Calculated properties

Calculations on the reaction Ru(acac)2(CO)2 → Ru(acac)2(CO)* + CO (Ru(acac)2(CO)2 = bis(acetylacetonato)dicarbonylruthenium) at a full inhibitor layer of (dimethylamino)trimethylsilane (bound by SiMe3(NMe2) + H* → SiC3H9* + C2H7N; 2.8 per nm²) on a-SiO2 with an OH site density of 4.1 sites/nm² (surface cell area 1.45 nm²) with optB88-vdW//r2SCAN+rVV10 (remark: not checked against measurements; one patch of a glass that a learned potential made; the separated products may be too high; the slab has a lower form) yield a reaction energy (from the separated reactants to the separated products) of 1.93 eV. With rev-vdW-DF2, we obtain for the conversion of adsorbed Hf(NH2)Cl3 to adsorbed Hf(HCl)(NH)Cl2 on the Hf/N-terminated HfN(100) surface (remark: this method puts whole depositions too far uphill; the program warned about an electronic state) a reaction energy (each species adsorbed separately) of 2.85 eV. With optB88-vdW//rev-vdW-DF2, we obtain for CH2OH* dissociation to HCHO* + H* on the RhAl(110) surface exposing both Al and Rh (remark: not checked against measurements) a reaction energy (each species adsorbed separately) of -0.36 eV. Calculations on conversion of surface-bound cyclo[CCCH2CH2CCHCHCH2] to cyclo[CCCH2CHCCHCHCH2] by O adatoms, with OH* as co-product, on Rh(211) with rev-vdW-DF2 (remark: not checked against measurements) yield a reaction energy (each species adsorbed separately) of -0.25 eV. Calculations on the reaction RuO4 → RuO3* + O* at a full inhibitor layer of CF3COOH (bound by CF3COOH → C2O2F3* + ½ H2; 5.6 per nm²) on bare TiN(100) slab (surface cell area 1.78 nm²) with rev-vdW-DF2//r2SCAN+rVV10 (remark: not checked against measurements; other bonds change too; the inhibitors move aside, over an unknown barrier) yield a reaction energy (from the separated reactants to the adsorbed products) of 1.00 eV. Calculations on the reaction CH2CCH2* → CH2CCH* + H* on Al-terminated RuAl(100) with rev-vdW-DF2 (remark: not checked against measurements) yield a reaction energy (each species adsorbed separately) of 0.31 eV. Calculations on the elementary step CH2CH* + O* → CH2C* + OH* on Ru(0001) with rev-vdW-DF2 (remark: not checked against measurements) yield a reaction energy (each species adsorbed separately) of 0.21 eV. With rev-vdW-DF2, we obtain for CCHCCHC* → CCHC* + CHC* on TiSi(210) (Si-term., b < c < a) (remark: not checked against measurements) a reaction energy (each species adsorbed separately) of 0.41 eV.